DFT results

r²SCAN predicts that Mg2ZnBN3 (space group P6_3/mmc) has a harmonic mean of the directional hole effective masses of 0.474 m₀.
r2SCAN+SOC gives lanthanum oxyorthosilicate (La2SiO5) (space group C2/c) (+1.5% biaxial strain in the (001) plane) a harmonic mean of the directional hole effective masses of 2.199 m₀, a strain-induced change in total energy of 3.232 meV atom⁻¹ and a mean in-plane stress σ_∥ (positive = tensile) of 2.153 GPa.
GGA-PBEsol gives LiAgBi2Se4 (space group P2/m) (remark: doubtful: the gap is so narrow that the bands may be inverted) a harmonic mean of the directional hole effective masses of 0.331 m₀.
r²SCAN predicts that MgBe3Ge4P8 (space group C2) (-0.75% biaxial strain in the (001) plane) has a harmonic mean of the directional hole effective masses of 0.319 m₀, a strain-induced change in total energy of 1.317 meV atom⁻¹ and a mean in-plane stress σ_∥ (positive = tensile) of -1.444 GPa.
mTASK gives Ga3BP4 (space group I-42m) (I-42m order) a harmonic mean of the directional hole effective masses of 0.263 m₀.
r²SCAN predicts that RbCdCl2Br (space group P4/mmm) has a harmonic mean of the directional hole effective masses of 0.566 m₀.
r²SCAN predicts that magnesium orthogermanate (Mg2GeO4) (space group C2/m) (remark: doubtful) has a harmonic mean of the directional hole effective masses of 3.663 m₀.
r2SCAN+D3(BJ) predicts that C34H20F4O2 (space group P-1) (at 6 GPa) (remark: doubtful) has a harmonic mean of the directional hole effective masses of 1.381 m₀.
r2SCAN+D3(BJ) predicts that lead tetrabromide (PbBr4) (space group C2/c) (at 8 GPa) has a harmonic mean of the directional hole effective masses of 0.426 m₀.
mBJ predicts that Hg8S6TeSe (space group Pm) has a harmonic mean of the directional hole effective masses of 0.196 m₀.
DFT-LDA gives CsGeO6Cl (space group P312) (+1.6% uniaxial strain along [11-20]) (remark: doubtful) a harmonic mean of the directional hole effective masses of 5.145 m₀.
revTPSS gives SbTlF6 (space group R-3) (remark: doubtful) a harmonic mean of the directional hole effective masses of 8.252 m₀.
r2SCAN+D4 predicts that montroydite (mercuric oxide) (space group Pnma) (remark: doubtful) has a harmonic mean of the directional hole effective masses of 1.251 m₀.
GGA-PBEsol gives Al5InP2As4 (space group P3m1) (+2% uniaxial strain along [1-100]) a harmonic mean of the directional hole effective masses of 0.260 m₀, a strain-induced change in total energy of 2.913 meV atom⁻¹ and a uniaxial stress σ (positive in tension) of 2.066 GPa.
r2SCAN+rVV10 predicts that Na2AsGeH (space group P21/m) has a harmonic mean of the directional hole effective masses of 0.502 m₀.
r²SCAN predicts that magnesium orthosilicate (Mg2SiO4) (space group C2/m) has a harmonic mean of the directional hole effective masses of 4.388 m₀ and a median photon energy of the optical transitions of 13.30 eV.
SG4 gives Pb2Mg2SSe3 (space group P4mm) (+1.5% biaxial strain in the (110) plane) a harmonic mean of the directional hole effective masses of 0.287 m₀, a strain-induced change in total energy of 4.378 meV atom⁻¹ and a mean in-plane stress σ_∥ (positive = tensile) of 1.895 GPa.
rVV10 predicts that C4Cl3CoO4Ge (space group R3) (at 1 GPa) (remark: doubtful) has a harmonic mean of the directional hole effective masses of 6.463 m₀.
r²SCAN gives FeSbTe (space group P2_1/c) (+2.25% uniaxial strain along [100]) a harmonic mean of the directional hole effective masses of 0.693 m₀, a strain-induced change in total energy of 6.267 meV atom⁻¹ and a uniaxial stress σ (positive in tension) of 4.336 GPa.
HSE06+D3 gives carbon dioxide (CO2) (space group P4_2/mnm) (at 0.5 GPa) (remark: doubtful) a harmonic mean of the directional hole effective masses of 3.078 m₀.
mBEEF gives Mg4Sn3GeAs8 (space group P1) (+2% uniaxial strain along [001]) a harmonic mean of the directional hole effective masses of 0.251 m₀.
GGA-PBEsol gives Ba3Y4O9 (space group R3) (-2% biaxial strain in the (10-10) plane) a harmonic mean of the directional hole effective masses of 1.068 m₀, a strain-induced change in total energy of 8.623 meV atom⁻¹ and a mean in-plane stress σ_∥ (positive = tensile) of -4.032 GPa.
rVV10 predicts that Pd3Nb2S8 (space group P-3m1) (remark: doubtful) has a harmonic mean of the directional hole effective masses of 1.729 m₀.
rSCAN predicts that LiCd2AlSe4 (space group I-4) has a harmonic mean of the directional hole effective masses of 0.464 m₀.